At the PBEsol ΔSCF on r²SCAN+rVV10 geometries level, a surface Ta atom (bonded to H and 3 N, and to O of the adsorbate; level with the adsorbate-free surface's top heavy atom) beside reacted acetic acid (split into C2H3O (on Ta), O (on Ta) and H (on Ta)) on bare θ-TaN(0001), ending in Ta (coverage 1.12 per nm²) (remark: its lab check passed, but had no case like this; the surface is metastable, as it has a lower form; other products may be lower) shows a ΔBE(Ta 4f7/2) vs. the substrate peak of -0.26 eV.
At the HSE06 level, Fe_Al in luzonite-type Ga0.75Al0.25As (ordered alloy) (remark: this method missed its lab check) shows an upper limit of the stable charge-state range of 0.00 e and a minimum stable charge state of -1 e.
At the ωB97M-V//r²SCAN+rVV10 level, the ligand transfer F* + SiF3Cl → Cl* + SiF4, which hands Cl to a top Ga atom (originally bonded to 3 F and 2 O) on fluorinated β-Ga2O3 (010) surface with an F coverage of 11.6 nm⁻² (lateral cell area of 1.37 nm²) (remark: not checked against measurements; the ligand ends on another atom; the surface is metastable, as it has a lower form) shows an energy of reaction between the separated reactants and the separated products of -0.92 eV.
According to r²SCAN ΔSCF, the (S_C–Si_C) defect complex in 4H-silicon carbide (space group P63mc, #186) (4H polytype, charge 0, on the C site with 4 Si at 1.88 to 1.90 Å and the C site with 4 Si at 1.89 Å, atom: C with 4 Si at 1.84 to 1.90 Å, 3.2 Å from the defect) (remark: such values missed their lab check) has a C 1s XPS chemical shift vs. the equivalent site in the defect-free crystal of 0.32 eV, a C 1s core-level binding energy shift relative to the average over C sites in the perfect crystal of 0.29 eV, an initial-state C 1s binding-energy shift with respect to the corresponding site in the pristine crystal of 0.35 eV and a final-state relaxation contribution to the C 1s BE shift from the perfect-lattice value at the same site of -0.03 eV.
At the PBEsol on HSE06 geometries level, the (C_Si–Te_Si) defect complex in diamond cubic silicon (space group Fd-3m, #227) (charge +1, spin 1/2, about C3v symmetry, nucleus: Te with 3 Si at 2.58 Å, part of the defect, 2.97 Å from the atom with the most spin) (remark: sensitive to the k-mesh; rough, as it's sensitive to the k-mesh; the isotropic part lacks core polarization; in a test radical the isotropic part was over 25% off the all-electron value) shows an A_iso(¹²⁵Te) of -867 MHz and an anisotropic ¹²⁵Te hyperfine constant b (A∥ = a + 2b) of -10.8 MHz.
At the ωB97M-V//ωB97X-D3(BJ) level, gaseous Ru(acac)2(NH2)2(CO) (acac: acetylacetonate) (remark: a species has a lower, rearranged form) shows a S–T gap (E_triplet − E_singlet) of 37.6 kJ/mol.
According to r2SCAN, a Ga atom (bonded to 4 O; 3.58 Å from the defect) at an O vacancy (charge +2; the missing O was bonded to 2 Ga and 1 Zn; nearest metals Ga at 2.1 Å, Ga at 2.4 Å, Ga at 2.8 Å, Ga at 3.0 Å and Zn at 3.2 Å) in amorphous In-Ga-Zn oxide (In:Ga:Zn = 1:4:1) (remark: not checked against measurements; a learned potential made the glass; without the cell's charged background, about 0.2 eV higher per unit of positive charge; with the core hole its sign may differ) has an initial-state contribution to the Ga 1s binding energy shift from the average over Ga atoms in the defect-free film of 0.55 eV and a ΔEB(Ga 1s, initial state) with respect to the same site in the defect-free cell of 0.20 eV.
According to PBEsol, hexagonal IrAl3 (space group P63/mmc, #194) (Na3As prototype, fully relaxed shear in the (0001)[-12-10] slip system) (remark: the same calculation in r2SCAN missed its lab check; in r2SCAN an instability sets in before the peak) has an ideal shear strength (first maximum of the true stress) of 9.59 GPa.
According to HSE06, interstitial F in a non-crystalline In-Ga-Zn mixed oxide (In:Ga:Zn = 2:1:3 by moles of metal) (site where it relaxes to a fluoride ion in the -1 charge state, d(F–Zn) = 2.09 Å, d(F–In) = 2.27, 2.37 Å, EF = EC, μ_F = ½E(F2)) (remark: a learned potential made the glass; not checked against measurements; one site in one model) has a ΔEf (charge -1) of -3.20 eV.
At the r²SCAN+rVV10 level, the band of the bend of OH bonded to Si (mixed with the antisymmetric Si-O stretch of OH bonded to Si; the 3rd highest in wavenumber of 3 such; one mode per cell) at the reacting site before the step O-H* + (O)2Hf(C5H5)(NMe2)* → (O)3Hf(C5H5)* + HNMe2 (earlier: HfCp(NMe2)3 binds at O-H and loses NMe2 as HNMe2, then the grafted group loses NMe2 as HNMe2 to another O-H) on amorphous SiO2 with 4.1 OH per nm² (1.5 nm² cell) (remark: not checked against measurements; one small patch, and a learned potential made the glass) shows a surface-normal component of the infrared intensity per cell of 5.0 km/mol.
At the rev-vdW-DF2//r²SCAN+rVV10 level, the reaction Si2Cl6(g) → SiCl3* + SiCl3* (dissociative adsorption) at the two atoms of one dimer (bare Ge and bare Ge) on Ge(001)-(2×1):H surface, apart from the reacting sites (2.56 nm² slab cell) (remark: not checked against measurements) shows a ΔE_ads before reaction (negative if bound) of -0.47 eV.
At the r2SCAN level, an In atom (bonded to 6 O; 3.92 Å from the defect) at an O vacancy holding two H (charge +2; as one H on metal and a hydroxyl; the missing O was bonded to 4 Zn; nearest metals Zn at 1.9 Å, Zn at 1.9 Å, Zn at 2.0 Å, Zn at 2.0 Å and Ga at 3.6 Å) in amorphous In-Ga-Zn oxide (In:Ga:Zn = 5:1:6) (remark: not checked against measurements; a learned potential made the glass; without the cell's charged background, about 0.2 eV higher per unit of positive charge; with the core hole its sign may differ) shows an initial-state contribution to the In 1s binding energy shift from the average over In atoms in the defect-free film of 0.57 eV and a ΔEB(In 1s, initial state) with respect to the same site in the defect-free cell of 0.14 eV.